DFT results

Within r²SCAN molecular dynamics, one impact of a neutral 5 eV Ar atom on graphite (0001) (incident at 60° from the normal, on a line that passes 1.38 Å from C at the top and 1.31 Å from C at the top, slab at 0 K) (remark: not checked against measurements; the total energy wasn't well conserved; the error in the total energy is over a tenth of the energy lost; one trajectory, not a mean) is found to have an outgoing kinetic energy of the scattered argon projectile of 3.82 eV and a kinetic energy of reflected argon normalised to its impact energy (E/E0) of 76.3 %. One impact of a neutral 35 eV Ar atom on bare Mo(110) (incident along the normal, on a line that passes 0.87 Å from Mo at the top and 0.84 Å from Mo 2.1 Å below the top, slab at 0 K) was studied in r²SCAN molecular dynamics (remark: not checked against measurements; one trajectory, not a mean), where its outgoing kinetic energy of the scattered argon projectile equals 10.30 eV, its kinetic energy of reflected argon normalised to its impact energy (E/E0) equals 29.4 %, its Ar reflection angle (from the surface normal) equals 20 deg and its deflection angle of the reflected Ar from its incoming direction equals 160 deg. One impact of a neutral 25 eV Ar atom on Si(100)-(2×1), with one F on each dimer atom (incident along the normal, on a line that passes 1.28 Å from F 1.5 Å above the top and 1.26 Å from Si at the top, slab at 0 K) was studied in r²SCAN molecular dynamics (remark: not checked against measurements; one trajectory, not a mean), where its outgoing kinetic energy of the scattered argon projectile equals 1.74 eV, its kinetic energy of reflected argon normalised to its impact energy (E/E0) equals 7.0 %, its Ar reflection angle (from the surface normal) equals 29 deg and its deflection angle of the reflected Ar from its incoming direction equals 151 deg. Within r²SCAN molecular dynamics, one impact of a neutral 15 eV Ar atom on clean (-111) surface of monoclinic HfO2 (incident along the normal, on a line that passes 0.80 Å from O 1.2 Å below the top and 1.59 Å from Hf 1.2 Å below the top, slab at 0 K) (remark: not checked against measurements; the total energy wasn't well conserved; one trajectory, not a mean) is found to have an outgoing kinetic energy of the scattered argon projectile of 2.90 eV and a kinetic energy of reflected argon normalised to its impact energy (E/E0) of 19.3 %. Within r²SCAN molecular dynamics, one impact of a neutral 15 eV Ar atom on non-crystalline SiO2 having 1.4 free OH groups per nm² of surface (incident along the normal, aimed at a point 0.1 Å from the middle of the widest gap between the top atoms, on a line that passes 0.78 Å from O 3.4 Å below the top and 1.48 Å from Si 3.7 Å below the top, slab at 0 K) (remark: not checked against measurements; the total energy wasn't well conserved; one trajectory, not a mean; a learned potential made the glass) is found to have an outgoing kinetic energy of the scattered argon projectile of 1.92 eV and a kinetic energy of reflected argon normalised to its impact energy (E/E0) of 12.8 %.